BaSeBr [Immm, no. 71] by HSE06 hybrid DFT => energy of formation -2.04 eV/atom
Sn2TaZrO6 (tin tantalum zirconium oxide) [R3m, no. 160] by WC (remark: doubtful: it includes the strain energy of another functional's geometry) => energy of formation -2.24 eV/atom